Computed values

crystal; space group; functional; result
Mn5Si4O14; P-1; r2SCAN+U; "Mn 3d PDOS per atom integrated over occupied states 5.1; centroid of the occupied Mn 3d PDOS (E_VBM = 0) -3.08 eV; Si 3p PDOS per atom integrated over occupied states 0.9; centroid of the occupied Si 3p PDOS (E_VBM = 0) -5.58 eV; O 2p PDOS per atom integrated over occupied states 5.2; centroid of the occupied O 2p PDOS (E_VBM = 0) -4.05 eV"
Y4InN3; P63/mmc; r²SCAN; "Y 4d PDOS per atom integrated over occupied states 1.6; mean energy of the filled yttrium 4d states measured from the Fermi level -3.00 eV; In 5s PDOS per atom integrated over occupied states 1.2; mean energy of the filled indium 5s states measured from the Fermi level -4.93 eV; In 5p PDOS per atom integrated over occupied states 2.2; mean energy of the filled indium 5p states measured from the Fermi level -1.66 eV"
Li2Al2Si4O11(OH)2·H2O; P1, #1; r²SCAN; "Al 3p PDOS per atom integrated over occupied states 0.7; centroid of the occupied Al 3p PDOS (E_VBM = 0) -4.28 eV; H 1s PDOS per atom integrated over occupied states 0.3; centroid of the occupied H 1s PDOS (E_VBM = 0) -6.82 eV; Si 3p PDOS per atom integrated over occupied states 0.9; centroid of the occupied Si 3p PDOS (E_VBM = 0) -4.85 eV"
ordered LaIr2Sb0.5As1.5; P-4m2, #115; r²SCAN; "La 5d PDOS per atom integrated over occupied states 2.2; mean energy of the filled lanthanum 5d states measured from the Fermi level -2.91 eV; La 4f PDOS per atom integrated over occupied states 0.2; mean energy of the filled lanthanum 4f states measured from the Fermi level -1.98 eV; Ir 5d PDOS per atom integrated over occupied states 8.0; mean energy of the filled iridium 5d states measured from the Fermi level -3.17 eV"
Ni6Rh5Cu; Cmmm; r²SCAN; "Ni 3d PDOS per atom integrated over occupied states 8.7; mean energy of the filled nickel 3d states measured from the Fermi level -2.25 eV; Rh 4d PDOS per atom integrated over occupied states 8.3; mean energy of the filled rhodium 4d states measured from the Fermi level -3.01 eV; Cu 3d PDOS per atom integrated over occupied states 9.7; mean energy of the filled copper 3d states measured from the Fermi level -2.80 eV"
La2IrZnC; P4/mmm; r²SCAN; "La 5d PDOS per atom integrated over occupied states 2.2; mean energy of the filled lanthanum 5d states measured from the Fermi level -2.34 eV; La 4f PDOS per atom integrated over occupied states 0.2; mean energy of the filled lanthanum 4f states measured from the Fermi level -1.88 eV; Ir 5d PDOS per atom integrated over occupied states 7.5; mean energy of the filled iridium 5d states measured from the Fermi level -3.18 eV"
C2P4O4S4F4; P2/c; r2SCAN+rVV10; "S 3p PDOS per atom integrated over occupied states 4.4; centroid of the occupied S 3p PDOS (E_VBM = 0) -1.54 eV; F 2p PDOS per atom integrated over occupied states 5.1; centroid of the occupied F 2p PDOS (E_VBM = 0) -6.01 eV"
Sr2Ga3; Fdd2, #43; r²SCAN; "Ga 4s PDOS per atom integrated over occupied states 1.3; mean energy of the filled gallium 4s states measured from the Fermi level -5.80 eV; Ga 4p PDOS per atom integrated over occupied states 2.5; mean energy of the filled gallium 4p states measured from the Fermi level -1.99 eV"
SrTiIr2Al; I-4m2, #119; r²SCAN; "Ti 3d PDOS per atom integrated over occupied states 2.8; mean energy of the filled titanium 3d states measured from the Fermi level -2.37 eV; Ir 5d PDOS per atom integrated over occupied states 8.3; mean energy of the filled iridium 5d states measured from the Fermi level -2.97 eV; Al 3p PDOS per atom integrated over occupied states 2.2; mean energy of the filled aluminum 3p states measured from the Fermi level -3.51 eV"
K2Sc2HfS6; C2/m, #12; r²SCAN; "K 3p PDOS per atom integrated over occupied states 6.0; centroid of the occupied K 3p PDOS (E_VBM = 0) -13.28 eV; Sc 3d PDOS per atom integrated over occupied states 1.6; Hf 5d PDOS per atom integrated over occupied states 2.6; S 3p PDOS per atom integrated over occupied states 4.9; centroid of the occupied S 3p PDOS (E_VBM = 0) -2.01 eV"
Ca11Cu4In9; Cmmm, #65; r²SCAN; "Cu 3d PDOS per atom integrated over occupied states 9.8; mean energy of the filled copper 3d states measured from the Fermi level -2.96 eV; In 5s PDOS per atom integrated over occupied states 1.5; mean energy of the filled indium 5s states measured from the Fermi level -5.30 eV; In 5p PDOS per atom integrated over occupied states 2.9; mean energy of the filled indium 5p states measured from the Fermi level -1.66 eV"
Mn4(C2O4)(PO4)2·2H2O; P21/c; r2SCAN+U+rVV10; "Mn 3d PDOS per atom integrated over occupied states 5.2; centroid of the occupied Mn 3d PDOS (E_VBM = 0) -2.28 eV; H 1s PDOS per atom integrated over occupied states 0.4; centroid of the occupied H 1s PDOS (E_VBM = 0) -8.29 eV; C 2p PDOS per atom integrated over occupied states 1.5; centroid of the occupied C 2p PDOS (E_VBM = 0) -6.84 eV"
La3Cu2In; P4/mmm, #123; r²SCAN; "La 5d PDOS per atom integrated over occupied states 2.3; mean energy of the filled lanthanum 5d states measured from the Fermi level -1.78 eV; La 4f PDOS per atom integrated over occupied states 0.2; mean energy of the filled lanthanum 4f states measured from the Fermi level -1.28 eV; Cu 3d PDOS per atom integrated over occupied states 9.7; mean energy of the filled copper 3d states measured from the Fermi level -3.02 eV"
HoRh3C; Pm-3m, #221; r²SCAN; "Ho 5d PDOS per atom integrated over occupied states 2.0; mean energy of the filled holmium 5d states measured from the Fermi level -3.34 eV; Rh 4d PDOS per atom integrated over occupied states 8.1; mean energy of the filled rhodium 4d states measured from the Fermi level -3.01 eV; C 2p PDOS per atom integrated over occupied states 3.1; mean energy of the filled carbon 2p states measured from the Fermi level -6.03 eV"
NaZn(BH4)3; P21/c, #14; r²SCAN; "Zn 3d PDOS per atom integrated over occupied states 10; centroid of the occupied Zn 3d PDOS (E_VBM = 0) -4.71 eV; B 2p PDOS per atom integrated over occupied states 2.9; centroid of the occupied B 2p PDOS (E_VBM = 0) -1.24 eV; H 1s PDOS per atom integrated over occupied states 1.0; centroid of the occupied H 1s PDOS (E_VBM = 0) -2.59 eV"
MnFe7(PO4)8; Pm, #6; r2SCAN+U; "O 2p PDOS per atom integrated over occupied states 5.1; centroid of the occupied O 2p PDOS (E_VBM = 0) -3.14 eV"
CaLaAgFeO6; P1, #1; r2SCAN+U; "Fe 3d PDOS per atom integrated over occupied states 5.6; centroid of the occupied Fe 3d PDOS (E_VBM = 0) -5.59 eV; O 2p PDOS per atom integrated over occupied states 5.0; centroid of the occupied O 2p PDOS (E_VBM = 0) -2.39 eV"
C22H28Cd3N2O14P2; P-1, #2; r2SCAN+rVV10; "N 2p PDOS per atom integrated over occupied states 3.2; centroid of the occupied N 2p PDOS (E_VBM = 0) -6.54 eV; H 1s PDOS per atom integrated over occupied states 0.7; centroid of the occupied H 1s PDOS (E_VBM = 0) -5.03 eV; Cd 4d PDOS per atom integrated over occupied states 10; centroid of the occupied Cd 4d PDOS (E_VBM = 0) -6.03 eV"
Sr2PdCu3Sb4; P-4m2, #115; r²SCAN; "Sb 5p PDOS per atom integrated over occupied states 4.0; mean energy of the filled antimony 5p states measured from the Fermi level -3.25 eV"
Y2Ru2Sn; Immm, #71; r²SCAN; "Sn 5p PDOS per atom integrated over occupied states 2.8; mean energy of the filled tin 5p states measured from the Fermi level -3.06 eV"
Fe3SnGe; R-3m, #166; r²SCAN; "Fe 3d PDOS per atom integrated over occupied states 6.8; mean energy of the filled iron 3d states measured from the Fermi level -2.72 eV; Sn 5s PDOS per atom integrated over occupied states 1.4; mean energy of the filled tin 5s states measured from the Fermi level -8.06 eV; Sn 5p PDOS per atom integrated over occupied states 2.9; mean energy of the filled tin 5p states measured from the Fermi level -3.76 eV"
Mg4ZnIn3; P4/mmm, #123; r²SCAN; "Zn 3d PDOS per atom integrated over occupied states 10; mean energy of the filled zinc 3d states measured from the Fermi level -7.61 eV; In 5s PDOS per atom integrated over occupied states 1.4; mean energy of the filled indium 5s states measured from the Fermi level -5.45 eV; In 5p PDOS per atom integrated over occupied states 2.8; mean energy of the filled indium 5p states measured from the Fermi level -3.06 eV"
PdCrO4; I41md; r²SCAN; "Pd 4d PDOS per atom integrated over occupied states 7.8; mean energy of the filled palladium 4d states measured from the Fermi level -4.73 eV; Cr 3d PDOS per atom integrated over occupied states 4.0; mean energy of the filled chromium 3d states measured from the Fermi level -3.43 eV; O 2p PDOS per atom integrated over occupied states 4.8; mean energy of the filled oxygen 2p states measured from the Fermi level -4.09 eV"
AuGeTe; Pmn21, #31; r2SCAN+rVV10; "Au 5d PDOS per atom integrated over occupied states 9.5; mean energy of the filled gold 5d states measured from the Fermi level -5.02 eV; Ge 4s PDOS per atom integrated over occupied states 1.7; mean energy of the filled germanium 4s states measured from the Fermi level -8.12 eV; Ge 4p PDOS per atom integrated over occupied states 2.5; mean energy of the filled germanium 4p states measured from the Fermi level -3.77 eV"
Gd3YV4O16; C222, #21; r²SCAN; "V 3d PDOS per atom integrated over occupied states 2.9; centroid of the occupied V 3d PDOS (E_VBM = 0) -2.97 eV; O 2p PDOS per atom integrated over occupied states 4.8; centroid of the occupied O 2p PDOS (E_VBM = 0) -1.90 eV"
Pd4AuAs; C2/m; r²SCAN; "Pd 4d PDOS per atom integrated over occupied states 9.3; mean energy of the filled palladium 4d states measured from the Fermi level -2.76 eV; Au 5d PDOS per atom integrated over occupied states 9.7; mean energy of the filled gold 5d states measured from the Fermi level -4.25 eV; As 4s PDOS per atom integrated over occupied states 1.6; mean energy of the filled arsenic 4s states measured from the Fermi level -12.01 eV"
Y6In2Al; P-62m; r²SCAN; "Al 3p PDOS per atom integrated over occupied states 2.6; mean energy of the filled aluminum 3p states measured from the Fermi level -1.49 eV"
Zr2Ta4C3P3; C2/c, #15; r²SCAN; "Zr 4d PDOS per atom integrated over occupied states 3.1; Ta 5d PDOS per atom integrated over occupied states 3.9; C 2p PDOS per atom integrated over occupied states 3.3; mean energy of the filled carbon 2p states measured from the Fermi level -4.61 eV; P 3p PDOS per atom integrated over occupied states 3.7; mean energy of the filled phosphorus 3p states measured from the Fermi level -4.13 eV"
Sc3Cu4Zn2; C2/m; r²SCAN; "Sc 3d PDOS per atom integrated over occupied states 2.0; mean energy of the filled scandium 3d states measured from the Fermi level -1.86 eV; Cu 3d PDOS per atom integrated over occupied states 9.7; mean energy of the filled copper 3d states measured from the Fermi level -3.25 eV; Zn 3d PDOS per atom integrated over occupied states 9.9; mean energy of the filled zinc 3d states measured from the Fermi level -7.30 eV"
Y5O4(TeO3)2Cl3; C2/m, #12; r²SCAN; "Cl 3p PDOS per atom integrated over occupied states 5.6; centroid of the occupied Cl 3p PDOS (E_VBM = 0) -1.43 eV; O 2p PDOS per atom integrated over occupied states 4.9; centroid of the occupied O 2p PDOS (E_VBM = 0) -2.01 eV"
Ag2(NO3)Cl; Pnma; r²SCAN; "O 2p PDOS per atom integrated over occupied states 4.5; centroid of the occupied O 2p PDOS (E_VBM = 0) -4.44 eV"
Ba2Pt4Ga3Bi; P-4m2; r²SCAN; "Ga 4p PDOS per atom integrated over occupied states 2.2; mean energy of the filled gallium 4p states measured from the Fermi level -3.16 eV; Bi 6s PDOS per atom integrated over occupied states 1.7; mean energy of the filled bismuth 6s states measured from the Fermi level -11.20 eV; Bi 6p PDOS per atom integrated over occupied states 3.4; mean energy of the filled bismuth 6p states measured from the Fermi level -3.50 eV"